First-principles data

rhombohedral CaGeN2 (R-3m, rhombohedral) by r2SCAN+rVV10 → compression modulus 181 GPa